First-principles data

When a nanosheet of MoSSe (+1% biaxial strain in its plane) is calculated with PBE0@PBE, the calculated E_gap is 2.60 eV.

When trigonal MnSnSr2O6 (#164) is calculated with DFT (PBE) (remark: not the ground state), the total magnetic moment per atom is 0.30 μ_B/atom.

We ran DFT (PBE) on rhombohedral Zn2CdMgO4 (#160) (-0.75% biaxial strain in the (0001) plane) and found that its volume per atom is 13.3 Å3/atom.

We ran GFN1-xTB (tight binding) on tetragonal In4NPAs2 (#82) and found that its elastic tensor component C44 is 21.87 GPa, its νH is 0.364, its empirically estimated Vickers hardness is 2.719 GPa, its longitudinal wave velocity of the polycrystalline aggregate is 3.876 km/s, its polycrystalline shear wave velocity is 1.791 km/s and its θD from elastic constants is 207.7 K.